Simulation summary

According to r2SCAN on HSE06 geometries, an Ag-for-Al substitution in α-alumina (charge +1, spin 1/2, about C1 symmetry, nucleus: O with 3 Al at 1.85 to 1.99 Å and 1 Ag at 2.12 Å, 2.12 Å from the atom with the most spin) has an integrated spin magnetization in the atom's Voronoi volume of 0.231 electrons.
According to PBEsol ΔSCF on r2SCAN+rVV10 geometries, a surface Co atom (bonded to H and 7 Si, and to C of the adsorbate; 0.4 Å below the adsorbate-free surface's top heavy atom) beside intact adsorbed NiCp2 on bare CoSi2(111), ending in a Si-Co-Si trilayer (coverage 0.91 per nm²) (remark: its lab check passed, but had no case like this; partly dissociated, with a bond stretched by over 18%) has a Co 2p3/2 chemical shift referenced to the substrate's own Co 2p3/2 line of -0.09 eV.
At the ωB97M-V//r2SCAN+rVV10 level, ZrCp(NMe2)3 adsorbed on fluorinated bixbyite Y2O3(111), with 3.1 bridging F per nm² (molecular adsorption, coverage 0.52 nm⁻²) (remark: not checked against measurements) shows an adsorption energy, negative when adsorption is favourable of -2.26 eV.
According to HSE06, a •N≡Al2Ga center near the SiO2 interface with polar Al0.25Ga0.75N surfaces (0.8 Å into the Al0.25Ga0.75N from interface 2, the N face, (000-1), of Al0.25Ga0.75N against SiO2, total charge 0, reaction: N-H + H′2 → N-H′ + HH′) (remark: one path at one site in one model; not checked against measurements) has an E(initial) w.r.t. isolated passivated site (q = 0) + gas-phase H2 of 0.67 eV, a saddle-point energy measured from the neutral passivated site and a gas-phase H2 molecule at infinite separation of 2.22 eV and an energy of the reaction end point, taking the isolated charge-neutral passivated site plus H2(g) as zero of 0.67 eV.